DFT results

* ordered MgS$_{0.5}$Se$_{0.5}$ in P-4m2, under uniaxial strain of -2.4% in the [001] direction: vdW-DF2 volume 26.0 Å³ per atom